First-principles data

r2SCAN gives GaAs (F-43m) with Cd replacing 1.56% of the Ga atoms (3.4×10²⁰ cm⁻³) (neutral dopants in a periodic supercell, undoped r2SCAN lattice parameters, without SOC) (remark: not checked against measurements) a relative band velocity at E_F (doped/undoped, with the dopant-array band-folding correction) of 0.95, a Bloch character of the unfolded band at the Fermi energy of 87 %, a cadmium admixture in the band at the Fermi energy of 2.8 % and a Fermi-surface band character from the original atom on the dopant site, before substitution of 0.4 %. HSE06 on r2SCAN geometries gives germanium (space group Fd-3m) with a substitutional phosphorus concentration of 1.4×10²¹ atoms/cm³ (3.12 at.%) (neutral dopants on a regular lattice, r2SCAN cell of the dopant-free crystal, SOC off, L valley used for the CBM) (remark: not checked against measurements) a relative band velocity at E_F (doped/undoped, with the dopant-array band-folding correction) of 0.99, a Bloch character of the unfolded band at the Fermi energy of 89 %, a phosphorus admixture in the band at the Fermi energy of 7.4 % and a Fermi-surface band character from the original atom on the dopant site, before substitution of 3.1 %. LAK on r2SCAN geometries gives ZnO:Cd (P63mc, [Cd] = 2.6×10²¹ cm⁻³, 6.25% of Zn sites) (neutral dopants in a periodic supercell, undoped r2SCAN lattice parameters, without SOC) (remark: not checked against measurements) a doped-to-undoped conduction band velocity ratio at the filling level for one electron per dopant, corrected for supercell band folding of 0.99, an unfolded conduction-band spectral weight at the Fermi level expected for one electron per dopant of 97 %, a projection of the conduction band onto Cd atoms at the Fermi energy for one electron per dopant atom of 6.8 % and a contribution of the replaced host atom to the conduction band before doping, at the Fermi level for one electron per dopant of 2.7 %. r2SCAN gives bulk Ge (Fd-3m) containing B_Ge defects at a site fraction of 1.56% (6.8×10²⁰ cm⁻³) (neutral dopants on a regular lattice, r2SCAN cell of the dopant-free crystal, SOC off, L valley used for the CBM) (remark: not checked against measurements) a relative band velocity at E_F (doped/undoped, with the dopant-array band-folding correction) of 0.99, a Bloch character of the unfolded band at the Fermi energy of 99 %, a boron admixture in the band at the Fermi energy of 1.2 % and a Fermi-surface band character from the original atom on the dopant site, before substitution of 1.6 %. TASK on r2SCAN geometries gives crystalline Si₃Ge (P-4m2) with 2.5×10²⁰ cm⁻³ of Ga impurities at 2.08% Ge-site occupancy (chemically ordered alloy, periodic neutral impurities, r2SCAN lattice of the undoped host, spin-orbit coupling neglected) (remark: not checked against measurements) a relative band velocity at E_F (doped/undoped, with the dopant-array band-folding correction) of 0.99, a Bloch character of the unfolded band at the Fermi energy of 95 %, a gallium admixture in the band at the Fermi energy of 2.2 % and a Fermi-surface band character from the original atom on the dopant site, before substitution of 0.7 %. r2SCAN gives crystalline Si₃Ge (P-4m2) with 2.5×10²⁰ cm⁻³ of B impurities at 2.08% Ge-site occupancy (chemically ordered alloy, periodic neutral impurities, r2SCAN lattice of the undoped host, spin-orbit coupling neglected) (remark: not checked against measurements) a relative band velocity at E_F (doped/undoped, with the dopant-array band-folding correction) of 0.99, a Bloch character of the unfolded band at the Fermi energy of 99 %, a boron admixture in the band at the Fermi energy of 0.8 % and a Fermi-surface band character from the original atom on the dopant site, before substitution of 0.7 %. r2SCAN predicts that SiGe (F-43m) with Al replacing 3.7% of the Ge atoms (8.7×10²⁰ cm⁻³) (chemically ordered alloy, periodic neutral impurities, r2SCAN lattice of the undoped host, spin-orbit coupling neglected) (remark: not checked against measurements) has a relative band velocity at E_F (doped/undoped, with the dopant-array band-folding correction) of 0.98, a Bloch character of the unfolded band at the Fermi energy of 92 %, an aluminum admixture in the band at the Fermi energy of 3.4 % and a Fermi-surface band character from the original atom on the dopant site, before substitution of 2.2 %. LAK on r2SCAN geometries gives bulk Si (Fd-3m) containing Pb_Si defects at a site fraction of 1.56% (7.7×10²⁰ cm⁻³) (neutral dopants in a periodic supercell, undoped r2SCAN lattice parameters, without SOC) (remark: not checked against measurements) a doped-to-undoped conduction band velocity ratio at the filling level for one electron per dopant, corrected for supercell band folding of 1, an unfolded conduction-band spectral weight at the Fermi level expected for one electron per dopant of 93 %, a projection of the conduction band onto Pb atoms at the Fermi energy for one electron per dopant atom of 2.7 % and a contribution of the replaced host atom to the conduction band before doping, at the Fermi level for one electron per dopant of 1.6 %. LAK on r2SCAN geometries predicts that ZnO:Si (P63mc, [Si] = 2.6×10²¹ cm⁻³, 6.25% of Zn sites) (neutral dopants in a periodic supercell, undoped r2SCAN lattice parameters, without SOC) (remark: not checked against measurements) has a relative band velocity at E_F (doped/undoped, with the dopant-array band-folding correction) of 0.96, a Bloch character of the unfolded band at the Fermi energy of 74 %, a silicon admixture in the band at the Fermi energy of 2.0 % and a Fermi-surface band character from the original atom on the dopant site, before substitution of 2.6 %. r2SCAN predicts that InAs (F-43m) with Se replacing 1.56% of the As atoms (2.8×10²⁰ cm⁻³) (neutral dopant repeated periodically, cell clamped at the dopant-free r2SCAN+rVV10 lattice, SO coupling ignored) (remark: not checked against measurements) has a relative band velocity at E_F (doped/undoped, with the dopant-array band-folding correction) of 0.99, a Bloch character of the unfolded band at the Fermi energy of 98 %, a selenium admixture in the band at the Fermi energy of 1.6 % and a Fermi-surface band character from the original atom on the dopant site, before substitution of 0.6 %. TASK on r2SCAN geometries predicts that ZnO:In (P63mc, [In] = 1.2×10²¹ cm⁻³, 2.78% of Zn sites) (neutral dopants in a periodic supercell, undoped r2SCAN lattice parameters, without SOC) (remark: not checked against measurements) has a relative band velocity at E_F (doped/undoped, with the dopant-array band-folding correction) of 0.98, a Bloch character of the unfolded band at the Fermi energy of 90 %, an indium admixture in the band at the Fermi energy of 9.2 % and a Fermi-surface band character from the original atom on the dopant site, before substitution of 1.2 %. TASK on r2SCAN geometries gives Al-substituted R3m InGaZnO₄ (Zn-site fraction 4%, dopant density 4.9×10²⁰ cm⁻³) (crystalline, Ga and Zn in distinct layers, ordered neutral dopants, lattice constants fixed at pristine r2SCAN values, SOC neglected) (remark: not checked against measurements) a relative band velocity at E_F (doped/undoped, with the dopant-array band-folding correction) of 1, a Bloch character of the unfolded band at the Fermi energy of 99 %, an aluminum admixture in the band at the Fermi energy of 0.1 % and a Fermi-surface band character from the original atom on the dopant site, before substitution of 0.3 %. r2SCAN predicts that Zr-substituted R3m InGaZnO₄ (Ga-site fraction 6.25%, dopant density 7.7×10²⁰ cm⁻³) (crystalline, Ga and Zn in distinct layers, ordered neutral dopants, lattice constants fixed at pristine r2SCAN values, SOC neglected) (remark: not checked against measurements) has a relative band velocity at E_F (doped/undoped, with the dopant-array band-folding correction) of 0.98, a Bloch character of the unfolded band at the Fermi energy of 98 %, a zirconium admixture in the band at the Fermi energy of 0.4 % and a Fermi-surface band character from the original atom on the dopant site, before substitution of 1.0 %. LAK on r2SCAN geometries predicts that In₂O₃:Hf (Ia-3, [Hf] = 9.5×10²⁰ cm⁻³, 3.12% of In sites) (uncharged dopants in a regular array, each next to 6 oxygen atoms, r2SCAN lattice as before doping, point symmetry 2 at the dopant, SOC ignored) (remark: not checked against measurements; another form is close in energy, and other methods may prefer it) has a relative band velocity at E_F (doped/undoped, with the dopant-array band-folding correction) of 0.98, a Bloch character of the unfolded band at the Fermi energy of 98 %, a hafnium admixture in the band at the Fermi energy of 0.6 % and a Fermi-surface band character from the original atom on the dopant site, before substitution of 1.7 %. r2SCAN gives 3C-SiC (F-43m) at a substitutional Ge doping level of 4.5×10²⁰/cm³ (0.926% of C sites) (neutral dopants in a periodic supercell, undoped r2SCAN lattice parameters, without SOC) (remark: not checked against measurements) a doped-to-undoped conduction band velocity ratio at the filling level for one electron per dopant, corrected for supercell band folding of 1, an unfolded conduction-band spectral weight at the Fermi level expected for one electron per dopant of 96 %, a projection of the conduction band onto Ge atoms at the Fermi energy for one electron per dopant atom of 1.0 % and a contribution of the replaced host atom to the conduction band before doping, at the Fermi level for one electron per dopant of 0.3 %. r2SCAN gives GaN:Si (P63mc, [Si] = 2.7×10²¹ cm⁻³, 6.25% of Ga sites) (neutral dopants in a periodic supercell, undoped r2SCAN lattice parameters, without SOC) (remark: not checked against measurements) a relative band velocity at E_F (doped/undoped, with the dopant-array band-folding correction) of 0.97, a Bloch character of the unfolded band at the Fermi energy of 92 %, a silicon admixture in the band at the Fermi energy of 2.6 % and a Fermi-surface band character from the original atom on the dopant site, before substitution of 2.2 %. r2SCAN predicts that heavily phosphorus-doped Si₃Ge (P-4m2, doping concentration 2.5 × 10²⁰ cm⁻³, 2.08% of the Ge sublattice) (chemically ordered alloy, periodic neutral impurities, r2SCAN lattice of the undoped host, spin-orbit coupling neglected) (remark: not checked against measurements) has a relative band velocity at E_F (doped/undoped, with the dopant-array band-folding correction) of 0.99, a Bloch character of the unfolded band at the Fermi energy of 97 %, a phosphorus admixture in the band at the Fermi energy of 2.4 % and a Fermi-surface band character from the original atom on the dopant site, before substitution of 0.9 %. r2SCAN gives P63mc 4H-SiC with 6.25% B occupancy of the Si sublattice (3.0×10²¹ cm⁻³) (neutral dopant in a periodic supercell, hexagonal site with 4 C neighbors, undoped r2SCAN lattice parameters, 3m site symmetry, without SOC) (remark: not checked against measurements; another form is close in energy, and other methods may prefer it) a relative band velocity at E_F (doped/undoped, with the dopant-array band-folding correction) of 0.98, a Bloch character of the unfolded band at the Fermi energy of 82 %, a boron admixture in the band at the Fermi energy of 4.1 % and a Fermi-surface band character from the original atom on the dopant site, before substitution of 1.7 %. TASK on r2SCAN geometries gives Ge (Fd-3m) with Tl on 0.781% of the Ge sites (3.4×10²⁰ cm⁻³) (periodic array of neutral dopants, at the undoped r2SCAN lattice, no spin-orbit coupling, conduction band edge taken at L) (remark: not checked against measurements) a relative band velocity at E_F (doped/undoped, with the dopant-array band-folding correction) of 0.96, a Bloch character of the unfolded band at the Fermi energy of 83 %, a thallium admixture in the band at the Fermi energy of 4.3 % and a Fermi-surface band character from the original atom on the dopant site, before substitution of 0.8 %. r2SCAN gives La-substituted β-Ga₂O₃ (C2/m, La on Ga sites, La/(La+Ga) = 8.33 at.%, 3.2×10²¹ cm⁻³) (ordered array of neutral impurities, 6 nearest-neighbor O, pure host's r2SCAN lattice, spin-orbit coupling neglected) (remark: not checked against measurements) a doped-to-undoped conduction band velocity ratio at the filling level for one electron per dopant, corrected for supercell band folding of 1, an unfolded conduction-band spectral weight at the Fermi level expected for one electron per dopant of 81 %, a projection of the conduction band onto La atoms at the Fermi energy for one electron per dopant atom of 1.8 % and a contribution of the replaced host atom to the conduction band before doping, at the Fermi level for one electron per dopant of 4.0 %. LAK on r2SCAN geometries gives SiGe (F-43m) with C replacing 1.56% of the Ge atoms (3.7×10²⁰ cm⁻³) (chemically ordered alloy, periodic neutral impurities, r2SCAN lattice of the undoped host, spin-orbit coupling neglected) (remark: not checked against measurements) a doped-to-undoped conduction band velocity ratio at the filling level for one electron per dopant, corrected for supercell band folding of 0.95, an unfolded conduction-band spectral weight at the Fermi level expected for one electron per dopant of 78 %, a projection of the conduction band onto C atoms at the Fermi energy for one electron per dopant atom of 3.4 % and a contribution of the replaced host atom to the conduction band before doping, at the Fermi level for one electron per dopant of 0.8 %. r2SCAN gives Sc-substituted β-Ga₂O₃ (C2/m, Sc on Ga sites, Sc/(Sc+Ga) = 8.33 at.%, 3.2×10²¹ cm⁻³) (ordered array of neutral impurities, 6 nearest-neighbor O, pure host's r2SCAN lattice, spin-orbit coupling neglected) (remark: not checked against measurements) a doped-to-undoped conduction band velocity ratio at the filling level for one electron per dopant, corrected for supercell band folding of 0.95, an unfolded conduction-band spectral weight at the Fermi level expected for one electron per dopant of 91 %, a projection of the conduction band onto Sc atoms at the Fermi energy for one electron per dopant atom of 3.9 % and a contribution of the replaced host atom to the conduction band before doping, at the Fermi level for one electron per dopant of 4.0 %. TASK on r2SCAN geometries predicts that SiGe (F-43m) with B replacing 3.12% of the Ge atoms (7.3×10²⁰ cm⁻³) (chemically ordered alloy, periodic neutral impurities, r2SCAN lattice of the undoped host, spin-orbit coupling neglected) (remark: not checked against measurements) has a relative band velocity at E_F (doped/undoped, with the dopant-array band-folding correction) of 0.99, a Bloch character of the unfolded band at the Fermi energy of 98 %, a boron admixture in the band at the Fermi energy of 1.5 % and a Fermi-surface band character from the original atom on the dopant site, before substitution of 1.9 %. LAK on r2SCAN geometries gives β-Ga2O3 (C2/m) with In on 4.17% of the Ga sites (1.6×10²¹ cm⁻³) (periodic array of neutral dopants, site beside 6 O, at the undoped r2SCAN lattice, site symmetry m, no spin-orbit coupling) (remark: not checked against measurements) a doped-to-undoped conduction band velocity ratio at the filling level for one electron per dopant, corrected for supercell band folding of 1, an unfolded conduction-band spectral weight at the Fermi level expected for one electron per dopant of 99 %, a projection of the conduction band onto In atoms at the Fermi energy for one electron per dopant atom of 3.0 % and a contribution of the replaced host atom to the conduction band before doping, at the Fermi level for one electron per dopant of 2.1 %. TASK on r2SCAN geometries predicts that heavily carbon-doped SiGe (F-43m, 1.5×10²¹ dopant atoms/cm³ on 6.25% of the germanium sites) (chemically ordered alloy, periodic neutral impurities, r2SCAN lattice of the undoped host, spin-orbit coupling neglected) (remark: not checked against measurements) has a doped-to-undoped conduction band velocity ratio at the filling level for one electron per dopant, corrected for supercell band folding of 0.96, an unfolded conduction-band spectral weight at the Fermi level expected for one electron per dopant of 86 %, a projection of the conduction band onto C atoms at the Fermi energy for one electron per dopant atom of 2.9 % and a contribution of the replaced host atom to the conduction band before doping, at the Fermi level for one electron per dopant of 3.2 %. TASK on r2SCAN geometries gives InAs (F-43m) with Ge replacing 3.12% of the As atoms (5.6×10²⁰ cm⁻³) (neutral dopant repeated periodically, cell clamped at the dopant-free r2SCAN+rVV10 lattice, SO coupling ignored) (remark: not checked against measurements) a relative band velocity at E_F (doped/undoped, with the dopant-array band-folding correction) of 1.01, a Bloch character of the unfolded band at the Fermi energy of 84 %, a germanium admixture in the band at the Fermi energy of 8.7 % and a Fermi-surface band character from the original atom on the dopant site, before substitution of 2.3 %. LAK on r2SCAN geometries gives bulk Ge (Fd-3m) containing In_Ge defects at a site fraction of 0.463% (2.0×10²⁰ cm⁻³) (neutral dopants on a regular lattice, r2SCAN cell of the dopant-free crystal, SOC off, L valley used for the CBM) (remark: not checked against measurements) a relative band velocity at E_F (doped/undoped, with the dopant-array band-folding correction) of 0.98, a Bloch character of the unfolded band at the Fermi energy of 90 %, an indium admixture in the band at the Fermi energy of 2.1 % and a Fermi-surface band character from the original atom on the dopant site, before substitution of 0.5 %. r2SCAN predicts that InAs (F-43m) with Ge replacing 1.56% of the As atoms (2.8×10²⁰ cm⁻³) (neutral dopant repeated periodically, cell clamped at the dopant-free r2SCAN+rVV10 lattice, SO coupling ignored) (remark: not checked against measurements) has a relative band velocity at E_F (doped/undoped, with the dopant-array band-folding correction) of 0.95, a Bloch character of the unfolded band at the Fermi energy of 85 %, a germanium admixture in the band at the Fermi energy of 6.0 % and a Fermi-surface band character from the original atom on the dopant site, before substitution of 1.2 %. r2SCAN on r2SCAN+rVV10 geometries predicts that 2H-WS2 (P63/mmc) with N on 1.56% of the S sites (5.7×10²⁰ cm⁻³) (bulk layered crystal, periodic array of neutral dopants, at the undoped r2SCAN+rVV10 lattice, no spin-orbit coupling) (remark: not checked against measurements; the mass is rough, as the band is strongly mixed) has a relative band velocity at E_F (doped/undoped, with the dopant-array band-folding correction) of 0.83. LAK on r2SCAN geometries gives crystalline Si₃Ge (P-4m2) with 7.5×10²⁰ cm⁻³ of Al impurities at 6.25% Ge-site occupancy (chemically ordered alloy, periodic neutral impurities, r2SCAN lattice of the undoped host, spin-orbit coupling neglected) (remark: not checked against measurements) a relative band velocity at E_F (doped/undoped, with the dopant-array band-folding correction) of 0.98, a Bloch character of the unfolded band at the Fermi energy of 91 %, an aluminum admixture in the band at the Fermi energy of 3.4 % and a Fermi-surface band character from the original atom on the dopant site, before substitution of 2.1 %. r2SCAN predicts that InP (F-43m) with Se replacing 3.12% of the P atoms (6.1×10²⁰ cm⁻³) (neutral dopant repeated periodically, cell clamped at the dopant-free r2SCAN+rVV10 lattice, SO coupling ignored) (remark: not checked against measurements) has a relative band velocity at E_F (doped/undoped, with the dopant-array band-folding correction) of 0.99, a Bloch character of the unfolded band at the Fermi energy of 98 %, a selenium admixture in the band at the Fermi energy of 2.1 % and a Fermi-surface band character from the original atom on the dopant site, before substitution of 1.2 %. r2SCAN predicts that InGaZnO4 (R3m) with Sb on 6.25% of the Ga sites (7.7×10²⁰ cm⁻³) (crystal with Ga and Zn in separate layers, periodic array of neutral dopants, at the undoped r2SCAN lattice, no spin-orbit coupling) (remark: not checked against measurements) has a doped-to-undoped conduction band velocity ratio at the filling level for one electron per dopant, corrected for supercell band folding of 0.90, an unfolded conduction-band spectral weight at the Fermi level expected for one electron per dopant of 76 %, a projection of the conduction band onto Sb atoms at the Fermi energy for one electron per dopant atom of 4.0 % and a contribution of the replaced host atom to the conduction band before doping, at the Fermi level for one electron per dopant of 1.0 %.